First-principles data

With PBE0-D3(BJ)//ωB97X-D3(BJ), we obtain for the gas-phase DEA reaction e⁻ + CI → C + I⁻ (remark: not checked against measurements) a thermochemical threshold energy at 0 K of -0.10 eV. Calculations on the gas-phase dissociative ionization e⁻ + ScCl3(OMe2) → ScCl3 + Me2O⁺ + 2 e⁻ with ωB97M-V//ωB97X-D3(BJ) (remark: not checked against measurements) yield a thermochemical threshold energy at 0 K of 11.23 eV. With CCSD(T)//ωB97X-D3(BJ), we obtain for the gas-phase ion-pair formation e⁻ + TiF(NMe2) → Ti(NMe2)⁺ + F⁻ + e⁻ (remark: not checked against measurements) a thermochemical threshold energy at 0 K of 9.24 eV. With ωB97M-V//ωB97X-D3(BJ), we obtain for electron-impact ion-pair formation from gas-phase WH$_{2}$Cl$_{2}$ giving WH$_{2}$Cl⁺ and Cl⁻ (remark: not checked against measurements) a thermochemical threshold energy at 0 K of 9.31 eV. With CCSD(T)//ωB97X-D3(BJ), we obtain for dissociative electron attachment to gas-phase Sc(SH)$_{2}$ producing Sc(SH)⁻ and SH (remark: not checked against measurements) a thermochemical threshold energy at 0 K of 2.71 eV. Calculations on dissociative electron attachment to gas-phase Ru(O)H$_{2}$ yielding RuH$_{2}$⁻ + O with CCSD(T)//ωB97X-D3(BJ) (remark: not checked against measurements; some of this molecule's thresholds have a large triples correction) yield a thermochemical threshold energy at 0 K of 4.07 eV. Calculations on dissociative electron attachment to gas-phase NiCl$_{2}$(C$_{2}$H$_{4}$) yielding NiCl(C$_{2}$H$_{4}$)⁻ + Cl with CCSD(T)//ωB97X-D3(BJ) (remark: not checked against measurements; a large triples correction) yield a thermochemical threshold energy at 0 K of 0.67 eV. Calculations on the O⁺ + Sr + 2e⁻ channel in the electron ionization of gas-phase SrO with r²SCAN-D4//ωB97X-D3(BJ) (remark: not checked against measurements) yield a thermochemical threshold energy at 0 K of 18.47 eV. With ωB97M-V//ωB97X-D3(BJ), we obtain for dissociative ionization of gas-phase RuOF$_{3}$ by electron impact to give RuOF$_{2}$⁺ + F + 2e⁻ (remark: not checked against measurements; a ground state's spin is unsure) a thermochemical threshold energy at 0 K of 13.80 eV. Calculations on electron-impact ion-pair formation from gas-phase HfOCl giving HfCl⁺ and O⁻ with PBE0-D3(BJ)//ωB97X-D3(BJ) (remark: not checked against measurements) yield a thermochemical threshold energy at 0 K of 13.09 eV. With B2GP-PLYP-D3(BJ)//ωB97X-D3(BJ), we obtain for the gas-phase dissociative ionization e⁻ + CF3Br → CF3 + Br⁺ + 2 e⁻ (remark: this method's mean absolute error is over its lab check's limit) a thermochemical threshold energy at 0 K of 14.52 eV. Calculations on the gas-phase dissociative electron attachment e⁻ + SiMe3(NC4H8) → SiMe2(NC4H8)⁻ + CH3 (ligand: pyrrolidino) with B2GP-PLYP-D3(BJ)//ωB97X-D3(BJ) (remark: not checked against measurements) yield a thermochemical threshold energy at 0 K of 3.01 eV. With CCSD(T)//ωB97X-D3(BJ), we obtain for the gas-phase electron-impact dissociative ionization PO(OH) + e⁻ → O⁺ + P(OH) + 2e⁻ (remark: not checked against measurements) a thermochemical threshold energy at 0 K of 20.58 eV. Calculations on the gas-phase dissociative electron attachment e⁻ + disilazane → SiH3NHSiH2 + H⁻ with r²SCAN-D4//ωB97X-D3(BJ) (remark: not checked against measurements) yield a thermochemical threshold energy at 0 K of 2.98 eV. With B2GP-PLYP-D3(BJ)//ωB97X-D3(BJ), we obtain for the gas-phase electron-impact dissociative ionization LaH$_{2}$(NH$_{2}$) + e⁻ → H⁺ + LaH(NH$_{2}$) + 2e⁻ (remark: not checked against measurements) a thermochemical threshold energy at 0 K of 16.39 eV. With ωB97M-V//ωB97X-D3(BJ), we obtain for the AlH$_{3}$⁺ + AsH$_{3}$ + 2e⁻ channel in electron ionization of gas-phase AlH$_{3}$(AsH$_{3}$) (remark: not checked against measurements) a thermochemical threshold energy at 0 K of 10.79 eV.